DFT results

Within r2SCAN, SmNiB4 (I4/mmm) is found to have an ε2^inter(3 eV) of 9.7 and an ε2^inter(5 eV) of 7.4. hexagonal Y-Cu-Al compound Y3CuAl5 (P-62m, hexagonal) was studied in r2SCAN, where its ε2^inter(3 eV) equals 14 and its ε2^inter(5 eV) equals 7.2. rhombohedral Mg-Rh-Sn compound Mg2Rh3Sn2 (R-3m, rhombohedral) was studied in r2SCAN, where its ε2^inter(3 eV) equals 7.7 and its ε2^inter(5 eV) equals 7.3. orthorhombic erbium cobalt silicide ErCo3Si2 (Imma, orthorhombic) was studied in r2SCAN, where its ε2^inter(0.5 eV) equals 62, its ε2^inter(0.75 eV) equals 39, its ε2^inter(1 eV) equals 32, its ε2^inter(1.25 eV) equals 28, its ε2^inter(1.5 eV) equals 26 and its ε2^inter(2 eV) equals 17. SrPd2P (Pnma) was studied in r2SCAN, where its ε2^inter(3 eV) equals 12 and its ε2^inter(5 eV) equals 5.8. Within r2SCAN, CsCl-type YAu is found to have an ε2^inter(0.5 eV) of 48, an ε2^inter(0.75 eV) of 46, an ε2^inter(1 eV) of 29, an ε2^inter(1.25 eV) of 10, an ε2^inter(1.5 eV) of 5.4 and an ε2^inter(2 eV) of 5.7. Within r2SCAN, tetragonal platinum aluminum germanide Pt6AlGe (I-42m, tetragonal) is found to have an ε2^inter(0.5 eV) of 28, an ε2^inter(0.75 eV) of 35, an ε2^inter(1 eV) of 37, an ε2^inter(1.25 eV) of 33, an ε2^inter(1.5 eV) of 29 and an ε2^inter(2 eV) of 30. Within r2SCAN, rhombohedral Ba-Zn-Ga compound BaZn6Ga12 (R-3m, rhombohedral) is found to have an ε2^inter(0.5 eV) of 201, an ε2^inter(0.75 eV) of 140, an ε2^inter(1 eV) of 86, an ε2^inter(1.25 eV) of 68, an ε2^inter(1.5 eV) of 49 and an ε2^inter(2 eV) of 24.